Calculated properties

Within r2SCAN, a Ga atom (bonded to 5 O; 2.52 Å from the defect) at interstitial H (charge -1; as H on metal; nearest metals Ga at 1.6 Å, Ga at 2.1 Å, Ga at 2.5 Å, Ga at 3.0 Å and Ga at 3.7 Å) in a-GaZnO (Ga:Zn = 5:1) (remark: not checked against measurements; a learned potential made the glass; usually not the lowest form at this charge; includes a lasting rearrangement of the glass; without the cell's charged background, about 0.2 eV higher per unit of positive charge; with the core hole its sign may differ) is found to have a Ga 1s BE shift (initial state only) vs. mean Ga BE of the defect-free film of -0.76 eV and an initial-state contribution to the Ga 1s binding energy shift, referenced to the same atom with no defect present of 0.07 eV.